Simulation summary

With r²SCAN, we obtain for the (11-1) surface plane of Cd1 Hg1 O2 (space group C2/m, no. 12) an E_vac − E_VBM of 5.33 eV.